Calculated properties

orthorhombic indium titanium oxide (In₂TiO₅) (Cmcm) by DFT-r2SCAN => static dielectric constant 20.8
rhombohedral aluminum chromium vanadium sulfide (AlCr₃VS₈) (R3m) by DFT-r2SCAN => rms displacement at 298 K (S, c) 0.082 Å, rms displacement at 298 K (S, perpendicular to c) 0.082 Å
HfZr3N (Pm-3m) by PBEsol + spin-orbit coupling => electron phonon coupling lambda 0.49, three lowest branches share of lambda 35 %, superconducting temperature 1.0 K, superconducting temperature anisotropic 1.2 K, superconducting temperature by McMillan's formula 1.2 K, superconducting temperature by Allen and Dynes formula 1.2 K
monoclinic silver cadmium indium sulfide (AgCdInS₃) (Cm), In 3d core level, reference: indium, in space group 139 by DFT-r2SCAN => binding energy from the valence band top 444.58 eV, binding energy shift 0.68 eV, initial state part of the shift -0.25 eV, screening part of the shift 0.92 eV
Ag2CuFeF7 (C2/c) by r2SCAN+U => rms displacement along one axis at 0 K (Ag) 0.052 Å, rms displacement along one axis at 0 K (Cu) 0.045 Å, rms displacement along one axis at 0 K (Fe) 0.041 Å, rms displacement along one axis at 0 K (F) 0.071 Å
β-GaO(OH) (Pmn21) by DFT-r2SCAN => elastic constant (C44) 130 GPa, elastic constant (C55) 88.5 GPa, elastic constant (C66) 83.1 GPa
rhombohedral intermetallic Sc₄ZnAl₃ (R3̄m) by DFT-r2SCAN => plasma energy 3.5 eV, root mean square Fermi speed 0.45 ×10⁶ m/s, coupling weighted logarithmic mean phonon energy 19 meV, coupling weighted root mean square phonon energy 24 meV, lambda times mean square phonon energy 100 meV², phonon energy below which half of lambda lies 22 meV
langasite-type Ba₃Ga₃NbO₁₄Si₂ by DFT-r2SCAN (remark: signs depend on the cell's orientation) => Pockels coefficient (r11) 1.11 pm/V, Pockels coefficient (r41) 0.22 pm/V
cubic Ge₃O₁₂Sb₄ (I4̄3d) by DFT-r2SCAN => largest longitudinal e 0.09 C/m², largest longitudinal d 1.1 pC/N, largest shear d 1.9 pC/N, size of hydrostatic d 0.0 pC/N, largest longitudinal g 11.7 mV m/N, largest thickness coupling k2 0.1 %
SrIn2Te2Se2 (Cccm) by r2SCAN and r2SCAN+rVV10 => static dielectric constant 14.4
orthorhombic calcium indium oxide (Ca₂In₂O₅) (Ima2), electrons by r2SCAN + spin-orbit coupling => Seebeck coefficient at 600 K (doping 1e+18 per cm³) -453 μV/K, Seebeck coefficient at 600 K (doping 1e+19 per cm³) -259 μV/K, Seebeck coefficient at 600 K (doping 1e+20 per cm³) -98 μV/K
monoclinic nickel palladium sulfide (NiPdS₄) (C2/c) by r2SCAN+rVV10 (remark: without LO-TO splitting) => highest zone-center phonon frequency 486 cm⁻¹